Computed values

crystal & symmetry & method & modulus of the rubidium nuclear quadrupole coupling e²Qq/h [MHz] & Rb NQR frequency ν$_{NQR}$ (highest line) [MHz] & electric field gradient V$_{zz}$ at Li [×10²¹ V/m²] \\
\hline
CsRbLiI$_3$ & Cmcm & r2SCAN+rVV10 & 3.37 & 1.73 & 0.00 \\